Computed values

- Li2Mg2InGaO6 (C2, no. 5): r2SCAN+D3(BJ) (remark: doubtful: it includes the strain energy of another functional's geometry) enthalpy of mixing ΔH_mix from the Imm2 end members LiMgInO3 and LiMgGaO3 10.34 meV/atom